Computed values

ordered Mg₀.₂₅Cd₀.₇₅O (P4̄3m, No. 215) by r2SCAN0 (remark: doubtful: it includes the strain energy of another functional's geometry) → CdO–MgO mixing energy (F4̄3m endmembers as reference) 3.634 meV atom⁻¹